Task: estimate the r²SCAN result for orthorhombic MgPd14Au [#38].
Answer: net spin moment (with spin-orbit coupling) 3.69 μB per formula unit

Task: estimate the r²SCAN result for hexagonal Sc10Ga3Sb3 [#189].
Answer: net spin moment (with spin-orbit coupling) 1.10 μB per formula unit